* MgHgSe2 (P-4m2): r2SCAN+rVV10 (remark: no self-trapped carrier was found) self-trapping energy E$_{ST}$ of a hole 0.00 eV
* CdZnGe$_{2}$P$_{4}$ (I$\bar{4}$): HSE theoretical bandgap energy 1.87 eV
* SrAu$_{2}$SiSe$_{4}$ (I222): HSE theoretical bandgap energy 1.35 eV
* OsSbTe (P21/c): HSE theoretical E$_{g}$^dir 1.95 eV, theoretical SOC-corrected band gap 1.49 eV
* Sc$_{3}$Fe$_{8}$Al (P3m1): r²SCAN maximum local moment m$_{max}$ 2.54 μB, magnetization 0.00 T, abs((N_↑ − N_↓)/(N_↑ + N_↓)) at E$_{F}$ 0.00 %, energy by which FM order is favored over the best competing order -5 meV per magnetic atom
* Ag$_{2}$HgSiSe$_{4}$ (001) (I$\bar{4}$2m): r2SCAN+rVV10 semilocal electron affinity χ = E$_{vac}$ − E$_{C}$ 4.64 eV, semilocal ionization energy 5.04 eV
* Pr$_{2}$MgSb$_{4}$ (P$\bar{4}$m2): r2SCAN+rVV10 shear modulus G 32 GPa, elastic modulus 81 GPa
* InAsSe (Pnma): r2SCANh ΔE$_{f}$ -0.45 eV/atom
* collinsite (Ca$_{2}$Mg(PO$_{4}$)$_{2}$·2H$_{2}$O): r²SCAN ΔE$_{f}$ -2.44 eV/atom
* ScNi4Ge2 (P42/mnm), interstitial S: r²SCAN binding energy (BE) of one additional S atom -1.04 eV, effective volume of one added sulfur atom 15.5 Å3, M$_{tot}$(host cell + one S atom) − M$_{tot}$(host cell) 0.00 μB
* CsMoO$_{2}$F$_{3}$ (Imma): r2SCAN+rVV10 shear modulus G 11 GPa, elastic modulus 29 GPa
* ordered W$_{0.75}$Mo$_{0.25}$ (Fm$\bar{3}$m), dilute In impurity: r²SCAN enthalpy of solution of In 1.49 eV, heat of solution of indium at its solubility limit 1.56 eV, volume change per In solute atom 3.5 Å3